{"formula": "Ti₂N", "sg": "P4₂/mnm", "case": "Au-for-Ti substitution (Au_{Ti})", "xc": "r2SCAN", "remark": "not checked against measurements", "heat of solution of gold (references: bulk Au and bulk Ti) [eV]": 4.06}
{"formula": "low-density a-SiO₂ with one extra Na atom", "case": "charge 0, mean over cells' lowest sites", "xc": "r2SCAN+rVV10 on r2SCAN geometries", "remark": "not checked against measurements; the glass is a bond-switching model; charge or spin leaves the guest in some cells", "dissolution energy relative to bulk Na [eV]": 0.59, "solution energy referenced to the isolated Na atom [eV]": -0.54}
{"formula": "TiB₂", "sg": "P6/mmm", "case": "Co-for-B substitution (Co_{B}), rich limits set by the pure elements or spontaneous vacancies, ignoring other compounds", "xc": "PBEsol on r2SCAN geometries", "remark": "not checked against measurements; may not be converged with the cell's size", "defect formation energy of dissolved Co, Ti-rich chemical potentials, bulk Co reference [eV]": 2.09, "defect formation energy of dissolved Co, B-rich chemical potentials, bulk Co reference [eV]": 3.79}
{"formula": "borosilicate glass with four B for every 15 Si, containing one interstitial Cu atom", "case": "charge +1, Fermi level at mid-gap, mean over cells' lowest sites", "xc": "HSE06 on r2SCAN geometries", "remark": "not checked against measurements; the glass is a bond-switching model", "solution energy referenced to the isolated Cu atom [eV]": -1.69}
{"formula": "an extra Co atom in amorphous SiOCN with 11% H", "case": "charge -1, Fermi level at mid-gap, mean over cells' lowest sites", "xc": "PBEsol on r2SCAN geometries", "remark": "not checked against measurements; the glass is a bond-switching model; this method may prefer other sites", "dissolution energy relative to bulk Co [eV]": 3.23, "solution energy referenced to the isolated Co atom [eV]": -2.59}
{"formula": "Ti3SiC2", "sg": "P63/mmc", "case": "W on Ti's site, the lowest of the inequivalent sites", "xc": "PBEsol on r2SCAN geometries", "remark": "not checked against measurements", "heat of solution of tungsten (references: bulk W and bulk Ti) [eV]": 0.91}
{"formula": "H-free amorphous silicon oxycarbide with 9 at.% C (Si₄₂C₁₀O₆₄ model)", "case": "one CH4 molecule, at one cell's lowest site, centred 3.35 Å from the nearest atom of the undisturbed glass, closest contact H to O 3.01 Å", "xc": "r2SCAN+rVV10", "remark": "not checked against measurements; the glass is a bond-switching model", "incorporation energy E_inc (free-gas reference, negative means bound) [eV]": -0.34, "ZPE correction to E_sol [eV]": 0.03}
{"formula": "amorphous Ta₄N₅ with one added Y atom", "case": "relaxed from the largest voids, mean over sites", "xc": "PBEsol on r2SCAN geometries", "remark": "not checked against measurements; a learned potential made the glass; the glass settled further at some sites", "dissolution energy relative to bulk Y [eV]": -2.29}